Computed values

At the DFT-r2SCAN level, triclinic Y(HSO4)3·H2O (P-1, #2) shows an electron mass (at 17° from [1−10]) of 4.9 m_e, an electron mass (at 7° from c) of 8.1 m_e and an electron mass (at 21° from [110]) of 9.3 m_e.

At the DFT-r2SCAN level, monoclinic K2Zn3O4 (C2/c, #15) shows an electron mass (along b) of 0.35 m_e and an electron mass (across that direction) of 0.33 m_e.

At the r2SCAN+rVV10 level, monoclinic CdSnSbP (Cc, #9) shows an electron mass (at 13° from c) of 0.033 m_e, an electron mass (along b) of 0.050 m_e and an electron mass (at 13° from the normal to the bc plane) of 0.052 m_e.

At the r2SCAN+rVV10 level, triclinic C9H9Cl2N3O3S (P-1, #2) shows an electron mass (at 19° from the normal to the bc plane) of 5.6 m_e, an electron mass (at 13° from [1−10]) of 8.3 m_e and an electron mass (at 3° from c) of 15 m_e.

At the DFT-r2SCAN level, tetragonal SnGe2O4 (P42/mbc, #135) shows an electron mass (in the ab plane) of 0.44 m_e and an electron mass (along c) of 0.43 m_e.

According to r2SCAN+rVV10, trigonal RbTlPuCl6 (P-31c, #163) has an electron mass (along c) of 46 m_e.

At the r2SCAN+U level, monoclinic Sc2Ti4O9 (Cc, #9) shows an electron mass (at 5° from a) of 4.2 m_e, an electron mass (along b) of 5.6 m_e and an electron mass (at 5° from the normal to the ab plane) of 14 m_e.

At the DFT-r2SCAN level, 6H-perovskite Ba3InRu2O9 shows an electron mass (in the ab plane) of 12 m_e.

According to r2SCAN+rVV10, monoclinic PbCdI2Br2 (C2/m, #12) has an electron mass (along b) of 0.45 m_e, an electron mass (at 18° from the normal to the ab plane) of 0.46 m_e and an electron mass (at 18° from a) of 0.95 m_e.

At the r2SCAN+U level, LaMn2AmO6 (Pmc21) shows an electron mass (along a) of 0.44 m_e, an electron mass (along b) of 2.6 m_e and an electron mass (along c) of 3.1 m_e.

At the r2SCAN+U level, triclinic Ca2FeNpO6 (P-1, #2) shows an electron mass (at 8° from b) of 5.3 m_e, an electron mass (at 9° from [10−1]) of 7.3 m_e and an electron mass (at 25° from the normal to the ab plane) of 11 m_e.

At the DFT-r2SCAN level, BaLuHO2 (P3221) shows an electron mass (in the ab plane) of 3.7 m_e and an electron mass (along c) of 0.95 m_e.